| Compound | Symmetry | Case | Functional | Remark | Result |
|---|---|---|---|---|---|
| CsLiSe₃Ti | Cmc2₁ | - | HSE06 hybrid DFT | - | calculated band gap 1.94 eV |
| BrCd₃ClI₄ | Pmmn | - | r²SCAN+rVV10 | - | density 5.37 g/cm³; cohesive energy 2.20 eV/atom |
| CTiV | R3m | - | r2SCAN meta-GGA | - | volume 12.0 Å³/atom |
| Ba₂FeH₆ | Fm3̄m | - | r2SCAN meta-GGA | - | formation energy -0.54 eV/atom |
| As₃CsGeO₆ | R3 | - | r2SCAN meta-GGA | - | volume 22.9 Å³/atom |
| CaSbTe₂ | P4/mmm | - | r²SCAN+rVV10 | - | volume 31.6 Å³/atom |
| Ga₂N₄TiZn | P4̄2m | temperature: 300 | Boltzmann equation in r²SCAN | - | mean lattice thermal conductivity at 300 K by the Boltzmann equation in r2SCAN 61.56 W/(m K); lattice thermal conductivity in r2SCAN at 300 K in the worst direction 60.00 W/(m K); ratio of the best direction's lattice thermal conductivity to the worst's at 300 K by the Boltzmann equation in r2SCAN 1.08; mean width of the phonons, as a share of their frequency, at 300 K by the Boltzmann equation in r2SCAN 0.4 %; share of the lattice thermal conductivity that is tunnelling between modes at 300 K by the Boltzmann equation in r2SCAN 0.0 % |
| LiBr₃·2H₂O | P2/m | - | r²SCAN+rVV10 | - | formation energy -0.98 eV/atom |
| BrNZr | P4/nmm | - | r²SCAN+rVV10 | without LO-TO splitting | highest zone-center phonon 707 cm-1 |
| Ag₃BH₄K₂ | P3̄ | - | r²SCAN+rVV10 | - | formation energy -0.21 eV/atom |
| CFe₈ | I4/mmm | - | r2SCAN meta-GGA | - | density 7.58 g/cm³; energy above competing phases 54 meV/atom; cohesive energy 4.94 eV/atom; states at Fermi level 0.46 per eV per atom |
| SrAl3Si | P4/mmm | - | isotropic Eliashberg theory in PBEsol | - | superconducting temperature by isotropic Eliashberg theory 2.0 K |
| GdNdO₃ | P3m1 | - | a learned potential, quasi-harmonic to first order, on a structure that the potential relaxed and DFT didn't | - | mean linear thermal expansion at 300 K by a learned potential 11.0 10⁻⁶/K; mean linear thermal expansion from 300 to 1000 K by a learned potential 12.1 10⁻⁶/K; mean Grüneisen parameter at 300 K by a learned potential 1.81; thermal pressure coefficient at 300 K by a learned potential 4.33 MPa/K; thermal expansion along a at 300 K by a learned potential 9.0 10⁻⁶/K; thermal expansion along b at 300 K by a learned potential 9.0 10⁻⁶/K |
| S₅V₂ | C2/m | - | GGA-PBEsol | - | magnetic moment 0.00 μB/atom |
| CsVTeO6 | C2 | - | HSE06 hybrid DFT | - | volume 14.1 Å³/atom |
| BaSe₅Si₂ | Fd3̄m | - | r²SCAN+rVV10 with independent particles and HSE06's gap, at long wavelengths | - | long-wave birefringence by independent particles 0.000 |